DFT results

GGA-PBEsol run on Nb self-diffusion along the Σ5 (310)[001] symmetric tilt grain boundary in bcc Nb (remark: the same calculation in r2SCAN missed its lab check; may depend on the cell's width) finished: migration barrier of the Nb self-interstitial (along [1-30]) = 1.13 eV